Simulation summary

Compound & Space group & Theory & Debye temperature (elastic) [K] \\
\hline
CaLa2ZrO6 & R-3 & DFT-PBEsol & 423.5 \\
LaSm3N4 & Pm-3m & MACE-MPA-0 (machine-learned potential) & 439.5 \\
Rb2Ga2As2O & C2/m & DFT-PBEsol & 245.9 \\
ScRhAu2 & I-4m2 & DFT-PBEsol & 285.4 \\